Calculated properties

crystal & system & theory & μ [D] & static electronic polarizability (αxx + αyy + αzz)/3 [Å^3] \\
\hline
gaseous MeNHNH2 & name: methylhydrazine & ωB97M-V without VV10//ωB97X-D3(BJ) & 1.74 & 5.26 \\